DFT results

[LDA+U] LaNiO6Br [P312] (remark: not the ground state): magnetic moment per atom = 0.22 μ_B/atom
[r²SCAN] ZrFe5B2 [Immm], spins ferromagnetic: magnetic moment per atom = 1.36 μ_B/atom
[HSE] Mn2MoN [R3m], (11-20) in-plane biaxial strain of +1%: magnetic moment per atom = 1.28 μ_B/atom
[HSE] RuPtPdCu [F-43m]: magnetic moment per atom = 0.86 μ_B/atom